First-principles data

Langmuir–Hinshelwood step EtCp_ad + O_ad → cyclo[C(CHCH3)CHCHCHCH]_ad + OH_ad on Ir(211); rev-vdW-DF2; dTS(C-H), breaking bond: 1.40 Å; d(H–O) at the transition state for the incipient bond: 1.22 Å; ν‡ (magnitude of the imaginary frequency, fixed slab): 1388 cm-1; total net Bader charge of the adsorbed species in the TS geometry: -0.70 e; ΔZPE‡ (forward): -0.17 eV
O atom loss from gaseous RhOI to form RhI; B2GP-PLYP-D3(BJ)//ωB97X-D3(BJ) (remark: not checked against measurements); BDE(0 K): 4.03 eV
hexagonal La2O3 [P-3m1], vacancy of O next to a vacancy of O, charge +1, spin 1/2, on the O site with 6 La at a mean 2.73 Å and the O site with 4 La at a mean 2.39 Å, about Cs symmetry, nucleus: O with 6 La at 2.55 to 2.80 Å, 6.18 Å from the atom with the most spin, mean of 2 alike; r2SCAN on HSE06 geometries; ¹⁷O quadrupolar coupling constant CQ: 0.36 MHz; Voronoi atomic spin population ρ: 0.006 electrons
Si-terminated bare CoSi2(111) surface (outermost trilayer Si-Co-Si), C atom (bonded to 3 H and Si; one of 3 alike) of intact adsorbed SiMe3(OMe), areal coverage of 0.91 per square nanometer; RPBE ΔSCF on r2SCAN+rVV10 geometries (remark: its lab check passed, but had no case like this; the hole is probably overscreened in this small cell); C 1s core-level binding energy relative to EF (calibrated against one experimental peak): 284.48 eV
one added water molecule (whole or as two hydroxyls) in amorphous In-Ga oxide (In:Ga = 3:1), at a site beside a void where it rests at charge 0 as two hydroxyls, with O bonded to In at 2.15 Å, In at 2.24 Å, In at 2.39 Å, and O bonded to In at 2.24 Å, In at 2.27 Å, Fermi level at the conduction band minimum, against water vapour; HSE06 (relaxed in HSE06) (remark: a learned potential made the glass; not checked against measurements, and a related check on crystals missed; without dispersion; one site in one model); defect formation energy, q = 0: -0.58 eV
unsupported ultrathin film of rutile-phase TiO2 (P42/mnm) consisting of 2 cation planes parallel to (101), unpassivated; HSE06 on r2SCAN+rVV10 geometries (remark: not checked against measurements; these methods wrongly put other TiO2 phases below rutile); E − E_bulk(rutile, P42/mnm): 755.5 meV per cation
KTaO3 [Pm-3m]; HSE06 on r2SCAN+rVV10 geometries; calculated band-gap energy: 3.6 eV [experiment: band gap = 3.5 eV (perovskite)]
MoSi2, [1-11] step on the (110) surface, C11b structure, unreconstructed, one layer high, from the vicinal (3 2 -1) surface with terraces 9.8 Å wide, lowest-energy edge termination in PBEsol at midway chemical potentials, whose least coordinated atom is Si with 5 neighbours, stoichiometric; LDA on rescaled PBEsol geometries (remark: the same calculation in r2SCAN+rVV10 missed its lab check); ledge formation energy per edge repeat unit: 555 meV; step line energy: 123.2 meV/Å
scandium-doped Hf0.5Zr0.5O2, monoclinic P21/c polymorph, 12.5% cation-site substitution, 3.12% of O sites vacant as compensation, stress-free, Hf14Zr14Sc4O62 SQS supercell, one configuration; HSE06 on r2SCAN+rVV10 geometries (remark: not checked against measurements); energy above the polar orthorhombic phase (Pca2_1): -59.8 meV per formula unit
La-doped polar orthorhombic (Pca2_1) Hf0.5Zr0.5O2 with La on 6.25% of cation sites, compensating vacancies on 1.56% and uncompensated vacancies on 1.56% of the O sites, unstressed, one Hf15Zr15La2O62 special quasi-random structure, single-domain, long axis labelled 1, positive 3 along the polarization relative to the fluorite parent phase; PBEsol (remark: not checked against measurements; the gap is narrow, which makes responses unsure); elastic stiffness C11: 344 GPa; elastic stiffness C22: 349 GPa; elastic stiffness C33: 343 GPa; elastic stiffness C23: 118 GPa; elastic stiffness C13: 109 GPa; elastic stiffness C12: 138 GPa
Si-I, F_Si, charge state +1, F relaxed off-center; PBEsol (remark: from a small supercell, whose images affect the defect strongly; rough, as an atom is too loosely held to be harmonic); radial force constant for the shortest F–Si contact (counting Si atoms neighbouring F or its unrelaxed site): 16.2 eV/Å²; k_stretch(F–Si) for the 2nd–4th closest Si to F among those adjacent to it or to its initial site: 0.0 eV/Å²
amorphous SiO2 with 4.1 OH per nm², carrying the product of O-H* + MoO2Br2 → O-MoO2Br* + HBr, H2 adsorbed, 1.45 nm² cell; ωB97M-V//r2SCAN+rVV10 (remark: not checked against measurements; one patch of a glass that a learned potential made; the slab has a lower form); E_ads of the molecule (negative = bound): -0.14 eV
Ti_Pt defect in a free-standing 1T-PtSe2 monolayer; HSE06 (remark: a hybrid suits the metal reservoir poorly; a lower bound, as the guest's own compounds aren't counted; not checked against measurements); zero-charge defect formation energy, platinum-rich growth conditions, bulk hcp Ti as reference phase: -1.84 eV; zero-charge defect formation energy, selenium-rich growth conditions, bulk hcp Ti as reference phase: -3.39 eV
sinoite (Si2N2O), P_Si, charge 0, spin 1/2, about C1 symmetry, nucleus: N with 1 P at 1.70 Å and 2 Si at 1.73 to 1.75 Å, 1.7 Å from the atom with the most spin; HSE06 (remark: this charge is never the stable one); p-projected spin magnetization within the atom's PAW sphere: 0.020 electrons
wurtzite AlN with Ca on 8.33% of the cation sites and Si on 8.33% of the cation sites, (0001) film at 0% biaxial strain, one quasi-random Al40Ca4Si4N48 cell; r2SCAN+rVV10; mean Z*⊥(Al), perpendicular to c: 2.55 e; mean Born effective charge of aluminum parallel to the c axis: 2.69 e; mean Z*⊥(Ca), perpendicular to c: 2.16 e; mean Born effective charge of calcium parallel to the c axis: 2.22 e; mean Z*⊥(Si), perpendicular to c: 3.10 e; mean Born effective charge of silicon parallel to the c axis: 3.31 e
reaction Rh(CH2CHCH2)* + O* → Rh* + CH2CH(CH2)O* on Rh(211); RPBE//rev-vdW-DF2; barrier height from the separately adsorbed reactants: 2.02 eV